DFT results

When cation–anion co-doped tetragonal ZrO2 (P42/nmc) with Al on 3.12% of cation sites and F on 1.56% of anion sites (fully relaxed Zr31AlO63F supercell, one special quasi-random structure) is calculated with r2SCAN+rVV10 (remark: not checked against measurements), the calculated band gap (counting any defect levels) is 4.59 eV.